* Ti2NAs (space group P6_3/mmc, #194), at the lattice parameters of Ti2NP: DFT (PBEsol) ρ(300 K) 19 μΩ cm
* Ga2Rh3Ca (space group P6/mmm, #191), at the lattice parameters of LaRh3Ga2: r2SCAN meta-GGA ρ(300 K) 20 μΩ cm
* Sn2YAl (space group I4/mmm, #139): DFT (PBEsol) ρ(300 K) 15 μΩ cm
* CoNi3Si8 (space group Pm-3m), -0.75% uniaxial strain along [110]: DFT (PBEsol) ρ(300 K) 8 μΩ cm